Simulation summary

Calculations on an H atom (of a hydroxyl; nearest O at 0.966 and 2.88 Å; its O has Zn at 2.03 Å (which has 4 O), Zn at 2.08 Å (4 O), Zn at 2.10 Å (4 O)) at interstitial H (charge +1; as a hydroxyl; nearest metals Zn at 2.7 Å, Zn at 2.7 Å, Zn at 2.7 Å, Zn at 3.5 Å and In at 3.8 Å) in underdense amorphous InGaZnO₄ of density 5.24 g/cm³ with LAK on r2SCAN geometries (remark: such values missed their lab check, which had only other elements; a learned potential made the glass) yield a quadrupole coupling C_Q of ²H of 0.302 MHz and a field-gradient asymmetry η of 0.01.
Calculations on an H atom (of a hydroxyl; nearest O at 0.988 and 1.84 Å; its O has Ga at 1.91 Å (which has 4 O), Zn at 1.92 Å (4 O)) at interstitial H (charge +1; as a hydroxyl; nearest metals Zn at 2.2 Å, Ga at 2.5 Å, Ga at 2.8 Å, Zn at 2.8 Å and In at 3.0 Å) in amorphous In-Ga-Zn oxide (In:Ga:Zn = 3:1:2) with LAK on r2SCAN geometries (remark: such values missed their lab check, which had only other elements; a learned potential made the glass) yield a quadrupole coupling C_Q of ²H of 0.228 MHz and a field-gradient asymmetry η of 0.04.
Calculations on an H atom (of a hydroxyl; nearest O at 0.978 and 1.81 Å; its O has In at 2.12 Å (which has 5 O), In at 2.18 Å (5 O)) at an O vacancy holding two H (charge +2; as one H on metal and a hydroxyl; the missing O was bonded to 3 In and 1 Zn; nearest metals Zn at 1.9 Å, In at 2.2 Å, In at 2.2 Å, In at 2.7 Å and Zn at 3.3 Å) in amorphous In-Zn-O with In:Zn = 1:1 with HSE06 on r2SCAN geometries (remark: such values missed their lab check, which had only other elements; a learned potential made the glass; the structure isn't a minimum in HSE06) yield a quadrupole coupling C_Q of ²H of 0.250 MHz and a field-gradient asymmetry η of 0.08.
Calculations on an H atom (of a hydroxyl; nearest O at 0.966 and 2.67 Å; its O has Zn at 2.03 Å (which has 4 O), Zn at 2.05 Å (4 O), Zn at 2.17 Å (3 O)) at an O vacancy holding two H (charge +2; as one H on metal and a hydroxyl; the missing O was bonded to 1 In, 2 Ga and 1 Zn; nearest metals Zn at 1.8 Å, In at 2.0 Å, Ga at 2.4 Å, Ga at 2.8 Å and Ga at 3.2 Å) in In-Ga-Zn oxide (amorphous, 1:2:1 metal atomic ratio) with HSE06 on r2SCAN geometries (remark: such values missed their lab check, which had only other elements; a learned potential made the glass; includes a lasting rearrangement of the glass) yield a quadrupole coupling C_Q of ²H of 0.307 MHz and a field-gradient asymmetry η of 0.04.